Calculated properties

rhombohedral CsGeCl3 (R3m), -0.75% uniaxial strain along [1-100] / GW (G0W0 from LDA) / calculated smallest direct gap: 3.673 eV
IrCo3Si4 (No. 146) / GFN1-xTB (tight binding) (remark: without LO-TO splitting) / highest zone-center phonon: 386 cm-1
GaAlAsSb (No. 156), -0.8% biaxial strain in the (0001) plane / PBE / calculated band gap: 0.19 eV
W4Se7Te (No. 156), -4.5% biaxial strain in the (0001) plane, other dimensions held / PBE+D3(BJ) / mean distance to the nearest neighbour: 2.527 Å / shortest distance from Se to its first shell of neighbours: 2.506 Å / longest distance from Se to its first shell of neighbours: 2.514 Å